Simulation summary

| Formula | Symmetry | System | Method | Remark | Result |
|---|---|---|---|---|---|
| Hacac adsorbed on Al/Ru-terminated RuAl(110) | - | Hacac: acetylacetone (enol) | rev-vdW-DF2 | this method missed its lab check on binding energies | adsorption free energy in the harmonic approximation at 200 °C and 10 Pa -0.27 eV; adsorption free energy in the harmonic approximation at 300 °C and 10 Pa 0.04 eV; adsorption free energy in the harmonic approximation at 400 °C and 10 Pa 0.35 eV |
| BP on WSSe in AbA Ca stacking, WSSe ordered Se-W-S from the bottom | - | stacking notation starts at the bottom, capitals mark anions, common in-plane lattice imposed on the layers | DFT (LDA) | not checked against measurements | absolute VBM position (referenced to the vacuum above) -5.347 eV; E_CBM w.r.t. the vacuum above the top surface -4.494 eV |
| HfZrO4 | Pc | vacancy of O next to interstitial H, on the O site with 2 Hf + 1 Zr neighbours at a mean 2.11 Å, net spin 0 μB at charge +3 and 1 μB at charge +2 | DFT-r2SCAN | one charge is never the lowest (negative U); the pair isn't bound at some charges; the host also self-traps holes; such energies were too low in their lab check | vertical emission energy for radiative capture of a hole by the defect in charge state +2 1.79 eV; vertical photoionisation energy for hole release from charge state +3 3.99 eV |
| the reaction Ru(Me-amd)2(CO)2* + O* → Ru(Me-amd)2(CO)* + CO2* on Ru(10-15) precovered with 5.9 O per nm² | - | 1.69 nm² cell, Me-amd: N,N'-dimethylacetamidinate | harmonic transition-state theory on r2SCAN+rVV10//rev-vdW-DF2 | the same calculation in rev-vdW-DF2 missed its lab check on clean surfaces' barriers; the layer rearranges into a higher form than its reference, and a lower one may exist; the search may have missed a lower arrangement of the layer; the barrier may be too low, as DFT didn't follow the whole path; DFT didn't follow the whole path; may be too fast, as any rise to the separated fragments isn't counted | common logarithm of the rate constant of the forward reaction in s⁻¹ per site, at 200 °C and unit coverages -5.7; common logarithm of the rate constant of the forward reaction in s⁻¹ per site, at 300 °C and unit coverages -2.5; common logarithm of the rate constant of the forward reaction in s⁻¹ per site, at 400 °C and unit coverages -0.3 |
| CuAu-I Ga0.5Al0.5As | - | substitutional palladium on the aluminum site, ordered compound, μ_i set to the pure elements | DFT-HSE06 | a hybrid suits this metal reservoir poorly; not checked against measurements | formation energy for E_F in the middle of the band gap 2.28 eV; most stable charge state with the Fermi level at midgap -1 e; ΔE_f(q = +1) with the Fermi energy at the VBM 2.27 eV; ΔE_f(q = 0) with the Fermi energy at the VBM 2.40 eV; ΔE_f(q = -1) with the Fermi energy at the VBM 3.20 eV; ΔE_f(q = -2) with the Fermi energy at the VBM 4.60 eV |
| amorphous InGaZnO_x (In/Ga/Zn molar ratio 2/3/1) | - | O atom (bonded to 1 In and 2 Ga; 3.78 Å from the defect) at interstitial H (charge -1; as H on metal; nearest metals Ga at 1.7 Å, In at 1.9 Å, Ga at 2.8 Å, Ga at 3.0 Å and Ga at 3.0 Å) | DFT-r2SCAN | such values missed their lab check; a learned potential made the glass; usually not the lowest form at this charge | C_Q (e²qQ/h) of ¹⁷O 4.78 MHz; asymmetry parameter of the nuclear quadrupole interaction 0.58 |
| orthorhombic titanium monosilicide | No. 62 | Pd impurity, rich limits from the elemental reference phases or the onset of spontaneous vacancy formation, neglecting secondary compound phases | RPBE on r2SCAN geometries | the same calculation in r2SCAN missed its lab check | Q (V_Ti mechanism, equilibrium, Ti-rich, from the most stable site) 7.92 eV; activation energy for Ti-vacancy-mediated diffusion at equilibrium under Si-rich conditions, referenced to the most stable site 4.26 eV |
| amorphous indium-zinc oxide (1:3 In:Zn) | - | O atom (bonded to 4 Zn; 2.97 Å from the defect) at an O vacancy holding one H (charge +1; as H on metal; the missing O was bonded to 4 Zn; nearest metals Zn at 1.9 Å, Zn at 2.0 Å, Zn at 2.1 Å, Zn at 2.7 Å and Zn at 3.4 Å) | DFT-r2SCAN | such values missed their lab check; a learned potential made the glass | C_Q (e²qQ/h) of ¹⁷O -2.70 MHz; asymmetry parameter of the nuclear quadrupole interaction 0.64 |
| amorphous In-Ga-Zn oxide (In:Ga:Zn = 5:1:6) | - | O atom (neighbours Zn at 1.94 Å (which has 3 O), Zn at 1.97 Å (4 O), Zn at 1.99 Å (3 O), Zn at 2.03 Å (4 O); 2.61 Å from the defect) at an O vacancy (charge 0; the missing O was bonded to 2 In and 2 Zn; nearest metals In at 1.7 Å, Zn at 1.7 Å, In at 2.4 Å, Zn at 2.7 Å and Zn at 3.1 Å), 1 eV broadening, energy scale calibrated to ZnO's measured peak | r2SCAN with half a core hole | not checked against measurements; a learned potential made the glass | cross section at the 1st of 2 maxima in the O K-edge NEXAFS spectrum 1.12 Mb; absolute height of the 2nd of 2 peaks in the oxygen K-edge absorption spectrum 1.09 Mb |
| diffusion of the interstitial H along the coincidence interface of Si-terminated CoSi2(111) with Ta-terminated WC-type TaN(0001) | - | lattices matched 7:12 by surface cells, in-plane rotation 10.9°, TaN lattice strained to fit by -2.2% and -2.2% | DFT-PBEsol | the same calculation in r2SCAN missed its lab check; an idealized interface | migration energy barrier in the [-101] direction 1.06 eV; migration energy barrier in the [1-21] direction 1.06 eV; lowest-direction migration energy relative to bulk 0.76 eV; migration barrier in the easiest direction minus the bulk's, plus the segregation energy -0.39 eV |
| (100) face of Si0.5Ge0.5 with a dimer reconstruction of 2×1 periodicity and one chemisorbed chlorine per dimer atom | - | one impact of a neutral 15 eV Ar atom, perpendicular incidence, target point 0.1 Å from the highest Si, line 0.64 Å from Cl lying 1.9 Å above the top and 0.10 Å from Si lying at the top, substrate at 0 K, depth zero at the host's highest atom and negative above it | r2SCAN molecular dynamics | one trajectory, not a mean | depth of the impinging particle after 60 fs of simulation time -2.89 Å; depth of the impinging particle after 98.3 fs of simulation time -2.83 Å; depth of the impinging particle after 182.3 fs of simulation time -3.24 Å; depth of the impinging particle after 266.3 fs of simulation time -3.81 Å; depth of the impinging particle after 350.3 fs of simulation time -4.54 Å; depth of the impinging particle after 434.3 fs of simulation time -5.30 Å |
| product complex of the gas-phase ligand exchange SiH3N(CH3)2 + In(CH3)3 → SiH2(CH3)(N(CH3)2) + InH(CH3)2 | - | spin singlet | PBE0-D3(BJ)//ωB97X-D3(BJ) | not checked against measurements | H(298 K) − ΣH(free reactants, 298 K) -92.3 kJ mol⁻¹ |
| amorphous In-Ga-Zn oxide (In:Ga:Zn = 10:1:1) | - | O atom (bonded to 3 In; to 4 In without the defect; 1.77 Å from the defect) at an O vacancy (charge +2; the missing O was bonded to 2 In and 1 Ga; nearest metals Ga at 2.1 Å, In at 2.4 Å, In at 2.4 Å, Zn at 2.9 Å and In at 3.5 Å) | HSE06 on r2SCAN geometries | such values missed their lab check; a learned potential made the glass | C_Q (e²qQ/h) of ¹⁷O 4.55 MHz |
| β-Si3N4(0001) surface terminated with 6.0 NH2 and 6.0 NH per nm² | - | band of the symmetric N-H stretch of weakly hydrogen-bonded NH2 bonded to Si (3 modes per cell) at the reacting site before the step N-H* + RuCp2 → N-Ru(C5H5)* + CpH, simulation cell of 1.5 nm² | HSE06-D3(BJ) | not checked against measurements | infrared intensity I_⊥ (per cell, field perpendicular to the surface plane) 0.3 km/mol |
| galena (PbS) | Fm-3m | interstitial W, in the growth that favours it most, with chemical potentials relative to the elements of -0.07 eV for W | r2SCAN+rVV10 with HSE06 band edges | a lower state may be missing; an unsure finite-size correction; not checked against measurements | ΔE_f(q = +6) with the Fermi energy at the VBM 1.67 eV |
| amorphous indium-zinc oxide (2:1 In:Zn) | - | In atom (with a share of the trapped electrons; neighbours O at 2.10, 2.12, 2.15 and 2.16 Å; nearest metal In at 2.80 Å; 2.28 Å from the defect) at an O vacancy (charge 0; the missing O was bonded to 3 In; nearest metals In at 1.7 Å, In at 2.3 Å, In at 2.5 Å, In at 3.0 Å and In at 3.2 Å) | LAK ΔSCF on r2SCAN geometries | not checked against measurements; a learned potential made the glass; the structure isn't a minimum in HSE06 | ΔE_B(In 3d) with respect to the pristine-film In average -0.17 eV |
| the gas-phase addition MoO2Cl2 + HF → MoO(OH)Cl2F | - | - | ωB97X-D3(BJ) | - | Hirshfeld charge on Mo in the product 0.94 e |
| hydroxylated wurtzite ZnO(0001), with 5.6 bridging OH per nm² | - | recoil ejection of OH from the surface, kick along the outward normal to the group OH as a whole, which has 3 O-Zn bonds to the surface and whose O lies 0.96 Å below the highest atom, 1.08 nm² cell at 0 K | r2SCAN+rVV10 on r2SCAN geometries | not checked against measurements; not converged with the k-mesh | frozen-geometry removal energy E_rem of neutral OH 4.38 eV |
| F-covered monoclinic HfO2(-111), 18.3 F atoms/nm² | - | ligand transfer F* + SnCl4 → Cl* + SnFCl3, which hands Cl to a top Hf atom (originally bonded to 5 F and 3 O), cell area 1.31 nm² | ωB97M-V//r2SCAN+rVV10 | r2SCAN+rVV10 missed its lab check on barriers; a higher saddle may lie on the way; a lower path may exist; a more strongly bound state lies off this path; the saddle may be that of another motion; the starting site has a lower form; the surface is metastable, as it has a lower form | overall energy barrier, desorption included (largest energy rise from any state to any later state) 1.34 eV |
| alpha-aluminum(III) oxide | No. 167 | substitutional silicon on the aluminum site next to substitutional yttrium on the aluminum site, charge -1, atom: Si with 3 O at 1.76 Å, part of the defect | DFT-r2SCAN | - | net Bader charge on Si in the ground state 1.86 e |
| H-terminated Si(111) (one H per surface Si atom) | - | etch step (*Si)3SiCl + HF(g) → (*Si)2SiClF + *SiH (HF breaking the Si-Si back bond), in-plane cell area of 1.15 nm² | rev-vdW-DF2//r2SCAN+rVV10 | not checked against measurements; other bonds change too | relative energy of the product (separated reactants = 0) -0.18 eV |
| hexagonal gallium mononitride | No. 186 | O_N at an a-type edge threading dislocation, Burgers vector 1/3⟨11-20⟩, line along [0001], glide plane (1-100), core structure: 8 ring, one defect per 10.4 Å of line | DFT-r2SCAN | this method missed its lab check in Si; the clean core has a lower form, which was corrected for | defect–dislocation interaction energy at defect charge q = +1, with attraction counted as positive 1.14 eV |
| CoSi2 | Fm-3m | interstitial H, under 1 bar of H2, if no compound forms | RPBE on rescaled r2SCAN geometries | not checked against measurements | log₁₀ c_eq (dissolved H atoms per host atom, T = 100 °C) -16.7; log₁₀ c_eq (dissolved H atoms per host atom, T = 400 °C) -10.5; log₁₀ c_eq (dissolved H atoms per host atom, T = 800 °C) -7.6 |
| c-boron nitride | - | silicon interstitial, 1×10²⁰ cm⁻³ of defects in the +2 charge state, neglecting phonon-carrier scattering | PBEsol (partly with r2SCAN force constants) + T-matrix and Boltzmann transport | the same calculation in r2SCAN missed its lab check on dopants that give free carriers; the defect's scattering is probably a little low; from a small supercell, whose images affect the defect strongly | phonon thermal conductivity degradation (T = 300 K) 74 %; excess thermal resistivity at 300 K 3.2 m K/kW |
| splitting of surface-bound SiHF3 into surface-bound SiHF2 and one fluorine adatom on the molybdenum/silicon-terminated (110) face of tetragonal MoSi2 | - | - | optB88-vdW//rev-vdW-DF2 | not checked against measurements | reaction energy at infinite separation of the adsorbed species 0.47 eV |
| alpha-quartz germanium(IV) oxide | No. 152 | bromine interstitial, most stable configuration on the diffusion path | DFT-PBEsol | a rival form or path lies close; not checked against measurements | relaxation volume ΔV_rel of the -1 charge state, Fermi energy at the valence band edge 42.2 Å^3; defect relaxation volume in charge state -1 at E_F = E_CBM 37.2 Å^3 |
| hexagonal tantalum(III) nitride | No. 189 | migration of the vanadium interstitial | optB86b-vdW on r2SCAN geometries | not checked against measurements | in-plane migration barrier, (001) plane 1.25 eV; E_m (3D) 1.47 eV |
| amorphous indium-zinc oxide (1:1 In:Zn) | - | In atom (bonded to 6 O; 3.81 Å from the defect) at an O vacancy with one H 4.6 Å away (charge -1; as H on metal; the missing O was bonded to 3 In and 1 Zn; the metals nearest to the vacant site are In at 1.7 Å, In at 2.3 Å, In at 2.5 Å, In at 2.5 Å and Zn at 3.5 Å) | LAK on r2SCAN geometries | such values missed their lab check, which had only other elements; a learned potential made the glass; it may ionize in a larger cell; metals trap two of the electrons, and in HSE06 such forms are almost never as stable as charge +1 | C_Q(¹¹⁵In) 228 MHz |
| Cl-terminated Ge(001)-(2×1) except at the reaction site | - | reaction Si3H8(g) → SiH(SiH3)2* + H* (dissociative adsorption) at the two atoms of one dimer (bare Ge and bare Ge), surface supercell of 2.56 nm² | transition-state theory on r2SCAN+rVV10 | this method missed its lab check on barriers | log10 of the rate in s⁻¹ per unoccupied site for gas-phase reactant at 1 Torr crossing the barrier at 300 °C 2.9; log10 of the rate in s⁻¹ per unoccupied site for gas-phase reactant at 1 Torr crossing the barrier at 400 °C 2.6; log10 of the rate in s⁻¹ per unoccupied site for gas-phase reactant at 1 Torr crossing the barrier at 500 °C 2.4; log10[k(300 °C)/s⁻¹], starting from the adsorbed state 8.0; log10[k(400 °C)/s⁻¹], starting from the adsorbed state 8.7; log10[k(500 °C)/s⁻¹], starting from the adsorbed state 9.2 |
| cubic aluminum monophosphide | No. 216 | Cd_Al at the P core of the 30° Shockley partial dislocation, Burgers vector 1/6⟨112⟩, line along ⟨110⟩, glide plane (111), core structure: glide set, with its core atoms paired along the line, one defect per 15.5 Å of line | DFT-r2SCAN | this method missed its lab check in Si; includes the potential of a charged line, which depends on the cell | dislocation binding energy for a Fermi level 1.04 eV above the valence band maximum, positive if attractive 0.63 eV; dislocation binding energy for a Fermi level 1.38 eV above the valence band maximum, positive if attractive 0.63 eV |
| a Si vacancy near the interface of SiO2 on 4H-SiC(1-100) | - | 3.7 Å into the 4H-SiC from interface 1, at a site bonded to 4 C | DFT-HSE06 | one site in one model; this method missed its lab check | -2/-3 CTL referenced to the VBM of amorphous SiO2 5.01 eV; E_C − E_t (-2/-3, a-SiO2) 2.46 eV |
| CH3CH2I* → CH3CHI* + H* on Mo(110) precovered with 10.7 O/nm² | - | A = 1.12 nm² | r2SCAN+rVV10//rev-vdW-DF2 | not checked against measurements; the layer rearranges into a higher form than its reference, and a lower one may exist; an adsorbed state may be short-lived; the layer rearranges into a lower form than its reference; the layer has a lower arrangement that the search missed | reaction energy at infinite separation of the adsorbed species 0.22 eV |